First-principles data

Crystal; Space group; experiment; Theory; Remark; Result
palladium(II) fluoride (PdF2); I41/amd; -; r2SCAN; -; "maximum local magnetic moment 1.32 μ_B; spontaneous magnetization 0.00 T; energy of the lowest non-ferromagnetic order relative to the ferromagnetic state -161.5 meV per magnetic atom"
GdRe3B2; P6/mmm; -; r2SCAN; -; "maximum local magnetic moment 7.09 μ_B; spontaneous magnetization 0.95 T; abs((N_↑ − N_↓)/(N_↑ + N_↓)) at EF 13 %; energy of the lowest non-ferromagnetic order relative to the ferromagnetic state 8 meV per magnetic atom"
NiBr2Cl2; P-3m1; -; r²SCAN+rVV10; the magnetic order is undecided; "maximum local magnetic moment 1.59 μ_B; spontaneous magnetization 0.19 T; energy of the lowest non-ferromagnetic order relative to the ferromagnetic state 1 meV per magnetic atom"
RbAgPO4; P2/c; -; r2SCAN; -; "maximum local magnetic moment 0.38 μ_B; spontaneous magnetization 0.00 T; energy of the lowest non-ferromagnetic order relative to the ferromagnetic state -59.2 meV per magnetic atom"
Sr8Fe2Sb2S7; C2/m; -; r²SCAN+rVV10; -; "maximum local magnetic moment 3.11 μ_B; spontaneous magnetization 0.00 T; abs((N_↑ − N_↓)/(N_↑ + N_↓)) at EF 0.0 %; energy of the lowest non-ferromagnetic order relative to the ferromagnetic state -124.6 meV per magnetic atom"
Na4CuNi3O8; C2/m; -; r²SCAN+U; the magnetic order is undecided; "maximum local magnetic moment 0.99 μ_B; spontaneous magnetization 0.07 T; energy of the lowest non-ferromagnetic order relative to the ferromagnetic state -3 meV per magnetic atom"
Y2Mn3N4; P-1; -; r2SCAN; -; "maximum local magnetic moment 3.20 μ_B; spontaneous magnetization 0.00 T"
LaCrOS2; Pnma; -; r2SCAN; -; "maximum local magnetic moment 2.42 μ_B; spontaneous magnetization 0.40 T; energy of the lowest non-ferromagnetic order relative to the ferromagnetic state 1 meV per magnetic atom"
LiNi(SO4)(OH); P-1; -; r²SCAN+U; -; "maximum local magnetic moment 1.72 μ_B; spontaneous magnetization 0.00 T; energy of the lowest non-ferromagnetic order relative to the ferromagnetic state -5 meV per magnetic atom"
Sr3Fe3O8; Pmmm; -; r2SCAN; -; "maximum local magnetic moment 3.36 μ_B; spontaneous magnetization 0.00 T; abs((N_↑ − N_↓)/(N_↑ + N_↓)) at EF 0.0 %; energy of the lowest non-ferromagnetic order relative to the ferromagnetic state -60 meV per magnetic atom"
GdAg3; Pm-3m; -; r2SCAN; -; "maximum local magnetic moment 7.20 μ_B; spontaneous magnetization 0.00 T; abs((N_↑ − N_↓)/(N_↑ + N_↓)) at EF 0.0 %; energy of the lowest non-ferromagnetic order relative to the ferromagnetic state -6 meV per magnetic atom"
Li5Mn3O8; C2/m; -; r²SCAN+U+rVV10; the magnetic order is undecided; "maximum local magnetic moment 3.31 μ_B; spontaneous magnetization 0.87 T; energy of the lowest non-ferromagnetic order relative to the ferromagnetic state 1 meV per magnetic atom"
HfCo6Be6; C2/m; -; r2SCAN; -; "maximum local magnetic moment 1.68 μ_B; spontaneous magnetization 0.74 T; abs((N_↑ − N_↓)/(N_↑ + N_↓)) at EF 26 %; energy of the lowest non-ferromagnetic order relative to the ferromagnetic state 41 meV per magnetic atom"
Li3Ni4Ge2; P-3m1; -; r2SCAN; the magnetic order is undecided; "maximum local magnetic moment 0.16 μ_B; spontaneous magnetization 0.05 T; abs((N_↑ − N_↓)/(N_↑ + N_↓)) at EF 14 %; energy of the lowest non-ferromagnetic order relative to the ferromagnetic state 2 meV per magnetic atom"
BaMnPdAs2; P4/nmm; -; r2SCAN; -; "maximum local magnetic moment 3.99 μ_B; spontaneous magnetization 0.00 T; abs((N_↑ − N_↓)/(N_↑ + N_↓)) at EF 0.0 %; energy of the lowest non-ferromagnetic order relative to the ferromagnetic state -379 meV per magnetic atom"
Gd2NiPd3Sn2; Pn-3m; -; r2SCAN; -; "maximum local magnetic moment 7.06 μ_B; spontaneous magnetization 0.00 T; abs((N_↑ − N_↓)/(N_↑ + N_↓)) at EF 0.0 %; energy of the lowest non-ferromagnetic order relative to the ferromagnetic state -5 meV per magnetic atom"
L10 CrPd; -; -; PBE; -; "maximum local magnetic moment 2.85 μ_B; spontaneous magnetization 0.00 T; abs((N_↑ − N_↓)/(N_↑ + N_↓)) at EF 0.0 %; energy of the lowest non-ferromagnetic order relative to the ferromagnetic state -407 meV per magnetic atom"
NaGaV2Cl6; P312; -; r²SCAN+U; -; "maximum local magnetic moment 2.51 μ_B; spontaneous magnetization 0.00 T; energy of the lowest non-ferromagnetic order relative to the ferromagnetic state -5 meV per magnetic atom"
Zr3Fe4Ge4; Immm; -; r2SCAN; -; "maximum local magnetic moment 2.43 μ_B; spontaneous magnetization 0.00 T; abs((N_↑ − N_↓)/(N_↑ + N_↓)) at EF 0.0 %; energy of the lowest non-ferromagnetic order relative to the ferromagnetic state -8 meV per magnetic atom"
Rb2MgCrF6; Cmc21; -; r²SCAN+U; the magnetic order is undecided; "maximum local magnetic moment 3.11 μ_B; spontaneous magnetization 0.33 T; energy of the lowest non-ferromagnetic order relative to the ferromagnetic state 0.0 meV per magnetic atom"
CsNbCl3; P-6m2; -; r²SCAN+rVV10; -; "maximum local magnetic moment 1.44 μ_B; spontaneous magnetization 0.00 T"
LiCrTcO4; Cmc21; -; r²SCAN+U; -; "maximum local magnetic moment 2.47 μ_B; spontaneous magnetization 0.00 T; energy of the lowest non-ferromagnetic order relative to the ferromagnetic state -121.7 meV per magnetic atom"
LaCo2Sb2; P4/nmm; -; PBE; -; "maximum local magnetic moment 0.86 μ_B; spontaneous magnetization 0.09 T; abs((N_↑ − N_↓)/(N_↑ + N_↓)) at EF 5 %; energy of the lowest non-ferromagnetic order relative to the ferromagnetic state 0.0 meV per magnetic atom"
Ruddlesden-Popper Sr3Mn2O7; -; -; r²SCAN+rVV10; -; "maximum local magnetic moment 2.40 μ_B; spontaneous magnetization 0.00 T; energy of the lowest non-ferromagnetic order relative to the ferromagnetic state -84 meV per magnetic atom"
La2MnTiO6; Fm-3m; -; r²SCAN+U; -; "maximum local magnetic moment 4.03 μ_B; spontaneous magnetization 0.00 T; energy of the lowest non-ferromagnetic order relative to the ferromagnetic state -13 meV per magnetic atom"
Mo2(OH)Cl5; Pm; -; HSE06+D3; -; "maximum local magnetic moment 1.50 μ_B; spontaneous magnetization 0.00 T"
Ca2Co3Ge4Si; Ibam; -; r2SCAN; -; "maximum local magnetic moment 1.00 μ_B; spontaneous magnetization 0.08 T; abs((N_↑ − N_↓)/(N_↑ + N_↓)) at EF 6 %; energy of the lowest non-ferromagnetic order relative to the ferromagnetic state 3 meV per magnetic atom"
WFe2; Fd-3m; -; PBE; -; "maximum local magnetic moment 1.29 μ_B; spontaneous magnetization 0.76 T; abs((N_↑ − N_↓)/(N_↑ + N_↓)) at EF 10 %; energy of the lowest non-ferromagnetic order relative to the ferromagnetic state 20 meV per magnetic atom"
MgFeO2; P-1; -; r²SCAN+U; -; "maximum local magnetic moment 3.47 μ_B; spontaneous magnetization 0.60 T; energy of the lowest non-ferromagnetic order relative to the ferromagnetic state -24 meV per magnetic atom"
Ba3VO3(BO3); P21; -; r²SCAN+U; -; "maximum local magnetic moment 1.27 μ_B; spontaneous magnetization 0.00 T"
MnP-type FeS; Pnma; FeS (hexagonal): ordered moment 4 μB (for Fe, neutron diffraction); r2SCAN; -; "maximum local magnetic moment 3.18 μ_B; spontaneous magnetization 0.00 T; abs((N_↑ − N_↓)/(N_↑ + N_↓)) at EF 0.0 %; energy of the lowest non-ferromagnetic order relative to the ferromagnetic state -184 meV per magnetic atom"
GdGaAl3; I4mm; -; r2SCAN; -; "maximum local magnetic moment 7.19 μ_B; spontaneous magnetization 0.00 T; abs((N_↑ − N_↓)/(N_↑ + N_↓)) at EF 0.0 %; energy of the lowest non-ferromagnetic order relative to the ferromagnetic state -25 meV per magnetic atom"